Ba₂Ir₂Al₇In [P2/m, monoclinic] was studied in r²SCAN, where its energy of mixing from BaIrIn4 and BaIrAl4 in the Pmma structure equals 59.61 meV/atom.